First-principles data

Within PBE0-D3(BJ), gaseous ZrF4(CO) is found to have a dipole moment of 2.26 D, an ε_HOMO of -11.51 eV, a calculated energy difference between the LUMO and the HOMO of 9.48 eV, a zero-point vibrational energy (ZPVE) of 39.2 kJ mol⁻¹, a S° at T = 298 K of 399 J/(mol K) and a harmonic vibrational frequency of the most intense IR band of 663 1/cm.

gaseous GeH3(NH2) was studied in PBE0-D3(BJ), where its dipole moment equals 1.08 D, its ε_HOMO equals -7.36 eV, its calculated energy difference between the LUMO and the HOMO equals 6.99 eV, its zero-point vibrational energy (ZPVE) equals 128.3 kJ mol⁻¹, its S° at T = 298 K equals 275 J/(mol K) and its harmonic vibrational frequency of the most intense IR band equals 2164 1/cm.

Within scalar-relativistic r2SCAN, an isolated pair of neutral Cl and Cd atoms (lowest electronic state found, positive if the Cd end is positive) is found to have an electric dipole moment at an internuclear distance of 2.2 Å of 2.65 D.

Within ωB97M-V without VV10//ωB97X-D3(BJ), gaseous ZnH(OEt) (name: ethoxohydridozinc) is found to have a dipole moment of 1.24 D.